| formula | symmetry | case | functional | calculated band gap [eV] | expt. |
|---|---|---|---|---|---|
| Hf2CrNi | P4/mmm | on the lattice of Hf2CrPt | vdW-DF-C09 | 0.00 | - |
| AlClS | R3m, rhombohedral | +1.6% uniaxial strain along [11-20] | HSE06+D3 | 4.72 | - |
| Al₃As₂In₃P₄ | P3m1, trigonal | +2% biaxial strain in the (0001) plane | HSE | 1.70 | - |
| PbSe₃SnZn | I4mm, tetragonal | at 1 GPa | HSE | 0.00 | - |
| Ga₄MnNi₅ | P4/mmm, tetragonal | at 20 GPa | WC | 0.00 | - |
| Cu₅Si₄W | P4/mmm, tetragonal | - | r²SCAN | 0.00 | - |
| Ba₂PbS₃ | P-3m1, trigonal | - | HSE | 2.83 | - |
| PbS | Cmcm, orthorhombic | at 8 GPa | r2SCAN+rVV10 | 1.14 | PbS (Fm-3m) at ambient pressure: band gap 0.41 eV (bulk) |
| BeLi₂SiTe₄ | P1, triclinic | - | PBEsol+D3 | 0.47 | - |
| C₁₈H₈N₄Te₂ | C2/m, monoclinic | +1% biaxial strain in the (001) plane | HSE06+D3(BJ) | 0.00 | - |
| SSe₃Te₂Zr₃ | P3m1, trigonal | +2.4% biaxial strain in the (0001) plane, other dimensions held | MS-B86bl | 0.00 | - |
| Ta5Al | C2/m | at 3 GPa | HISS | 0.00 | - |
| TiO | P-62m | - | HSE12s | 0.00 | - |
| AlCsTe₂ | Immm, orthorhombic | - | HSE | 2.39 | - |
| ordered Ga₀.₅Al₀.₅Se | P-6m2, hexagonal | - | DD-r2SCANH | 2.27 | - |
| HfCrIr2 | P2/m | - | GGA-PBEsol | 0.00 | - |
| S₂SnTe₂Zr | P-3m1, trigonal | - | HSEsol | 0.00 | - |
| C₂La₂Ni₂SiSn | P4mm, tetragonal | - | WC | 0.00 | - |
| Se₂TeTi | Pm, monoclinic | - | r2SCAN+rVV10 | 0.00 | - |
| Au₃Li₄Sb | I4/mmm, tetragonal | - | LDA | 0.00 | - |
| CoSn4 | Ccce | on the lattice of AuSn4 | LDA | 0.00 | - |
| CsF₆LiZr | P312, trigonal | -3% biaxial strain in the (0001) plane | HSE | 9.17 | - |
| Sc2InTe | P63/mmc | - | sX-LDA | 0.00 | - |
| AlBGa₄N₆ | P3m1, trigonal | - | r2SCAN0 | 4.76 | - |
| IrTi7 | Fmmm | - | r²SCAN | 0.00 | - |
| O₃PdTe | P2₁/m, monoclinic | +2% biaxial strain in the (001) plane | HSE12 | 2.77 | - |
| AsB₆P₅ | Cm, monoclinic | +3.38% shear strain between [001] and [010] | GW (G0W0 from HSE06) | 1.73 | - |
| GeSSe₃Sn | P2₁/m, monoclinic | +4.5% biaxial strain in the (100) plane, other dimensions held | HSE06+D3 | 1.07 | - |
| chalcopyrite CuGaTe₂ | - | -1.5% uniaxial strain along [100] | HSE | 1.33 | unstrained CuGaTe2 (chalcopyrite, I-42d): band gap 1.24 eV |
| Cs2La2TeSe3 | P3m1 | +2% biaxial strain in the (11-20) plane | GW (G0W0 from HSE06) | 2.80 | - |
| Al₃As₂InP₂ | P3m1, trigonal | -0.5% uniaxial strain along [11-20] | HSE | 2.21 | - |
| Te₃Ti₂ | R-3, rhombohedral | +3% biaxial strain in the (10-10) plane, other dimensions held | HSE | 0.00 | - |